r2SCAN predicts that Cd3InO4 in I-42m has a resistivity at 300 K of a square wire 8 nm wide in r2SCAN, with any correction for spin-orbit coupling of 58.1 μΩ cm, a Drude lifetime of the electrons at 300 K in r2SCAN, with any correction for spin-orbit coupling of 22.1 fs, a phonon-limited resistivity at 77 K by Ziman's formula in r2SCAN, with any correction for spin-orbit coupling of 2.25 μΩ cm, a plasma energy in r2SCAN, with any correction for spin-orbit coupling of 3.55 eV, a rise of the phonon-limited resistivity with temperature at 300 K in r2SCAN, with any correction for spin-orbit coupling of 0.416 % per K and a ratio of the highest to the lowest resistivity by direction in r2SCAN, with any correction for spin-orbit coupling of 1.05.
r2SCAN gives GaGe2Pd8 in Immm a resistivity at 300 K of a square wire 8 nm wide in r2SCAN, with any correction for spin-orbit coupling of 28.1 μΩ cm, a Drude lifetime of the electrons at 300 K in r2SCAN, with any correction for spin-orbit coupling of 14.0 fs, a phonon-limited resistivity at 77 K by Ziman's formula in r2SCAN, with any correction for spin-orbit coupling of 3.39 μΩ cm, a plasma energy in r2SCAN, with any correction for spin-orbit coupling of 4.60 eV, a rise of the phonon-limited resistivity with temperature at 300 K in r2SCAN, with any correction for spin-orbit coupling of 0.346 % per K and a ratio of the highest to the lowest resistivity by direction in r2SCAN, with any correction for spin-orbit coupling of 1.63.
r2SCAN predicts that GeNi2Zr in Pnma (spin-orbit: if heavy) has a resistivity at 300 K of a square wire 8 nm wide in r2SCAN, with any correction for spin-orbit coupling of 56.9 μΩ cm.
r2SCAN predicts that N4ScZr4 in I4/m has a resistivity at 300 K of a square wire 8 nm wide in r2SCAN, with any correction for spin-orbit coupling of 38.6 μΩ cm, a Drude lifetime of the electrons at 300 K in r2SCAN, with any correction for spin-orbit coupling of 7.9 fs, a phonon-limited resistivity at 77 K by Ziman's formula in r2SCAN, with any correction for spin-orbit coupling of 2.58 μΩ cm, a plasma energy in r2SCAN, with any correction for spin-orbit coupling of 4.17 eV, a rise of the phonon-limited resistivity with temperature at 300 K of 0.450 % per K and a ratio of the highest to the lowest resistivity by direction in r2SCAN, with any correction for spin-orbit coupling of 1.57.
r2SCAN gives β-B2Mo a resistivity at 300 K of a square wire 8 nm wide in r2SCAN, with any correction for spin-orbit coupling of 11.5 μΩ cm, a Drude lifetime of the electrons at 300 K in r2SCAN, with any correction for spin-orbit coupling of 12.6 fs, a phonon-limited resistivity at 77 K by Ziman's formula in r2SCAN, with any correction for spin-orbit coupling of 0.66 μΩ cm, a plasma energy in r2SCAN, with any correction for spin-orbit coupling of 6.29 eV, a rise of the phonon-limited resistivity with temperature at 300 K in r2SCAN, with any correction for spin-orbit coupling of 0.459 % per K and a ratio of the highest to the lowest resistivity by direction in r2SCAN, with any correction for spin-orbit coupling of 2.05.
r2SCAN gives Ca2SiZn in Amm2 (spin-orbit: if heavy) a resistivity at 300 K of a square wire 8 nm wide in r2SCAN, with any correction for spin-orbit coupling of 45.3 μΩ cm and a product of density and phonon-limited resistivity at 300 K of 99.1 μΩ cm g/cm³.
r2SCAN gives Nb2VC2 in R3m (spin-orbit: if heavy) a resistivity at 300 K of a square wire 8 nm wide in r2SCAN, with any correction for spin-orbit coupling of 31.9 μΩ cm.
r2SCAN predicts that N4ScTi3 in Pm-3m has a resistivity at 300 K of a square wire 8 nm wide in r2SCAN, with any correction for spin-orbit coupling of 24.9 μΩ cm, a Drude lifetime of the electrons at 300 K in r2SCAN, with any correction for spin-orbit coupling of 5.6 fs, a phonon-limited resistivity at 77 K by Ziman's formula in r2SCAN, with any correction for spin-orbit coupling of 1.53 μΩ cm, a plasma energy in r2SCAN, with any correction for spin-orbit coupling of 6.80 eV, a rise of the phonon-limited resistivity with temperature at 300 K of 0.433 % per K and a ratio of the highest to the lowest resistivity by direction in r2SCAN, with any correction for spin-orbit coupling of 1.00.
r2SCAN gives Sc5Se6 in C2/m a resistivity at 300 K of a square wire 8 nm wide in r2SCAN, with any correction for spin-orbit coupling of 50.1 μΩ cm, a Drude lifetime of the electrons at 300 K of 9.1 fs, a phonon-limited resistivity at 77 K by Ziman's formula in r2SCAN, with any correction for spin-orbit coupling of 4.94 μΩ cm, a plasma energy in r2SCAN of 3.91 eV, a rise of the phonon-limited resistivity with temperature at 300 K in r2SCAN, with any correction for spin-orbit coupling of 0.368 % per K and a ratio of the highest to the lowest resistivity by direction in r2SCAN, with any correction for spin-orbit coupling of 1.46.
r2SCAN predicts that CaIn3Ni in Pnma has a resistivity at 300 K of a square wire 8 nm wide in r2SCAN, with any correction for spin-orbit coupling of 27.9 μΩ cm, a Drude lifetime of the electrons at 300 K in r2SCAN, with any correction for spin-orbit coupling of 16.9 fs, a phonon-limited resistivity at 77 K by Ziman's formula in r2SCAN, with any correction for spin-orbit coupling of 4.68 μΩ cm, a plasma energy in r2SCAN, with any correction for spin-orbit coupling of 3.45 eV, a rise of the phonon-limited resistivity with temperature at 300 K in r2SCAN, with any correction for spin-orbit coupling of 0.349 % per K and a ratio of the highest to the lowest resistivity by direction in r2SCAN, with any correction for spin-orbit coupling of 3.42.
r2SCAN predicts that CrB-type SiY has a resistivity at 300 K of a square wire 8 nm wide in r2SCAN, with any correction for spin-orbit coupling of 17.1 μΩ cm, a Drude lifetime of the electrons at 300 K in r2SCAN, with any correction for spin-orbit coupling of 14.5 fs, a phonon-limited resistivity at 77 K by Ziman's formula in r2SCAN, with any correction for spin-orbit coupling of 2.65 μΩ cm, a plasma energy in r2SCAN, with any correction for spin-orbit coupling of 3.79 eV, a rise of the phonon-limited resistivity with temperature at 300 K in r2SCAN, with any correction for spin-orbit coupling of 0.388 % per K and a ratio of the highest to the lowest resistivity by direction of 6.22.
r2SCAN gives MnP-type AsRh a resistivity at 300 K of a square wire 8 nm wide in r2SCAN, with any correction for spin-orbit coupling of 57.6 μΩ cm, a Drude lifetime of the electrons at 300 K in r2SCAN, with any correction for spin-orbit coupling of 9.0 fs, a phonon-limited resistivity at 77 K by Ziman's formula in r2SCAN, with any correction for spin-orbit coupling of 9.06 μΩ cm, a plasma energy in r2SCAN, with any correction for spin-orbit coupling of 3.17 eV, a rise of the phonon-limited resistivity with temperature at 300 K in r2SCAN, with any correction for spin-orbit coupling of 0.357 % per K and a ratio of the highest to the lowest resistivity by direction of 2.35.
r2SCAN predicts that GeNTi2 in P63/mmc has a resistivity at 300 K of a square wire 8 nm wide in r2SCAN, with any correction for spin-orbit coupling of 22.8 μΩ cm, a Drude lifetime of the electrons at 300 K in r2SCAN, with any correction for spin-orbit coupling of 9.4 fs, a phonon-limited resistivity at 77 K by Ziman's formula of 1.99 μΩ cm, a plasma energy in r2SCAN, with any correction for spin-orbit coupling of 5.20 eV, a rise of the phonon-limited resistivity with temperature at 300 K in r2SCAN, with any correction for spin-orbit coupling of 0.417 % per K and a ratio of the highest to the lowest resistivity by direction in r2SCAN, with any correction for spin-orbit coupling of 2.72.
r2SCAN gives Ca2PRh3 in P4132 (spin-orbit: if heavy) a resistivity at 300 K of a square wire 8 nm wide in r2SCAN, with any correction for spin-orbit coupling of 98.0 μΩ cm.
r2SCAN gives Cu2Si3Sr3 in Cmcm a resistivity at 300 K of a square wire 8 nm wide in r2SCAN, with any correction for spin-orbit coupling of 41.6 μΩ cm, a Drude lifetime of the electrons at 300 K in r2SCAN, with any correction for spin-orbit coupling of 9.5 fs, a phonon-limited resistivity at 77 K by Ziman's formula in r2SCAN, with any correction for spin-orbit coupling of 12.24 μΩ cm, a plasma energy in r2SCAN, with any correction for spin-orbit coupling of 2.58 eV, a rise of the phonon-limited resistivity with temperature at 300 K in r2SCAN, with any correction for spin-orbit coupling of 0.365 % per K and a ratio of the highest to the lowest resistivity by direction in r2SCAN, with any correction for spin-orbit coupling of 7.92.
r2SCAN gives Sc5ZrN4 in C2/m a resistivity at 300 K of a square wire 8 nm wide in r2SCAN, with any correction for spin-orbit coupling of 30.5 μΩ cm, a Drude lifetime of the electrons at 300 K in r2SCAN, with any correction for spin-orbit coupling of 19.4 fs, a phonon-limited resistivity at 77 K by Ziman's formula in r2SCAN, with any correction for spin-orbit coupling of 1.76 μΩ cm, a plasma energy in r2SCAN, with any correction for spin-orbit coupling of 2.68 eV, a rise of the phonon-limited resistivity with temperature at 300 K in r2SCAN, with any correction for spin-orbit coupling of 0.470 % per K and a ratio of the highest to the lowest resistivity by direction of 3.98.
r2SCAN predicts that MAX-phase InNZr2 has a resistivity at 300 K of a square wire 8 nm wide in r2SCAN, with any correction for spin-orbit coupling of 47.8 μΩ cm, a Drude lifetime of the electrons at 300 K of 11.3 fs, a phonon-limited resistivity at 77 K by Ziman's formula in r2SCAN, with any correction for spin-orbit coupling of 3.95 μΩ cm, a plasma energy in r2SCAN of 3.74 eV, a rise of the phonon-limited resistivity with temperature at 300 K in r2SCAN, with any correction for spin-orbit coupling of 0.393 % per K and a ratio of the highest to the lowest resistivity by direction in r2SCAN, with any correction for spin-orbit coupling of 1.14.
r2SCAN predicts that BaCu2Ga in R-3m has a resistivity at 300 K of a square wire 8 nm wide in r2SCAN, with any correction for spin-orbit coupling of 22.8 μΩ cm, a Drude lifetime of the electrons at 300 K in r2SCAN, with any correction for spin-orbit coupling of 8.1 fs, a phonon-limited resistivity at 77 K by Ziman's formula in r2SCAN, with any correction for spin-orbit coupling of 4.78 μΩ cm, a plasma energy in r2SCAN of 5.22 eV, a rise of the phonon-limited resistivity with temperature at 300 K in r2SCAN, with any correction for spin-orbit coupling of 0.343 % per K and a ratio of the highest to the lowest resistivity by direction in r2SCAN, with any correction for spin-orbit coupling of 9.04.
r2SCAN predicts that Ba4O3 in R-3m has a resistivity at 300 K of a square wire 8 nm wide in r2SCAN, with any correction for spin-orbit coupling of 87.8 μΩ cm, a Drude lifetime of the electrons at 300 K in r2SCAN, with any correction for spin-orbit coupling of 10.4 fs, a phonon-limited resistivity at 77 K by Ziman's formula in r2SCAN, with any correction for spin-orbit coupling of 14.73 μΩ cm, a plasma energy in r2SCAN, with any correction for spin-orbit coupling of 2.38 eV, a rise of the phonon-limited resistivity with temperature at 300 K in r2SCAN, with any correction for spin-orbit coupling of 0.359 % per K and a ratio of the highest to the lowest resistivity by direction of 3.27.
r2SCAN predicts that MgZr3 in Pm-3n has a resistivity at 300 K of a square wire 8 nm wide in r2SCAN, with any correction for spin-orbit coupling of 97.5 μΩ cm, a Drude lifetime of the electrons at 300 K in r2SCAN, with any correction for spin-orbit coupling of 5.2 fs, a phonon-limited resistivity at 77 K by Ziman's formula in r2SCAN, with any correction for spin-orbit coupling of 15.64 μΩ cm, a plasma energy in r2SCAN, with any correction for spin-orbit coupling of 3.43 eV, a rise of the phonon-limited resistivity with temperature at 300 K in r2SCAN, with any correction for spin-orbit coupling of 0.348 % per K and a ratio of the highest to the lowest resistivity by direction in r2SCAN, with any correction for spin-orbit coupling of 1.00.
r2SCAN gives GeZr in Cmcm (spin-orbit: if heavy) a resistivity at 300 K of a square wire 8 nm wide in r2SCAN, with any correction for spin-orbit coupling of 44.6 μΩ cm.
r2SCAN gives N4Y3Zr in Cmmm a resistivity at 300 K of a square wire 8 nm wide in r2SCAN, with any correction for spin-orbit coupling of 34.1 μΩ cm, a Drude lifetime of the electrons at 300 K in r2SCAN, with any correction for spin-orbit coupling of 12.9 fs, a phonon-limited resistivity at 77 K by Ziman's formula of 0.97 μΩ cm, a plasma energy in r2SCAN, with any correction for spin-orbit coupling of 4.80 eV, a rise of the phonon-limited resistivity with temperature at 300 K in r2SCAN, with any correction for spin-orbit coupling of 0.468 % per K and a ratio of the highest to the lowest resistivity by direction in r2SCAN, with any correction for spin-orbit coupling of 1.03.
r2SCAN gives hexagonal B2V a resistivity at 300 K of a square wire 8 nm wide in r2SCAN, with any correction for spin-orbit coupling of 13.8 μΩ cm, a Drude lifetime of the electrons at 300 K in r2SCAN, with any correction for spin-orbit coupling of 16.0 fs, a phonon-limited resistivity at 77 K by Ziman's formula in r2SCAN, with any correction for spin-orbit coupling of 0.31 μΩ cm, a plasma energy in r2SCAN, with any correction for spin-orbit coupling of 6.16 eV, a rise of the phonon-limited resistivity with temperature at 300 K in r2SCAN, with any correction for spin-orbit coupling of 0.494 % per K and a ratio of the highest to the lowest resistivity by direction in r2SCAN, with any correction for spin-orbit coupling of 1.43.
r2SCAN predicts that RuTm2 in I4/mcm has a resistivity at 300 K of a square wire 8 nm wide in r2SCAN, with any correction for spin-orbit coupling of 47.0 μΩ cm, a Drude lifetime of the electrons at 300 K in r2SCAN, with any correction for spin-orbit coupling of 12.7 fs, a phonon-limited resistivity at 77 K by Ziman's formula in r2SCAN, with any correction for spin-orbit coupling of 6.67 μΩ cm, a plasma energy in r2SCAN of 3.49 eV, a rise of the phonon-limited resistivity with temperature at 300 K in r2SCAN, with any correction for spin-orbit coupling of 0.343 % per K and a ratio of the highest to the lowest resistivity by direction in r2SCAN, with any correction for spin-orbit coupling of 1.31.